Calculated properties

trigonal Cd5SnS4Se2 [#164] by HISS -> volume 21.6 Å³/atom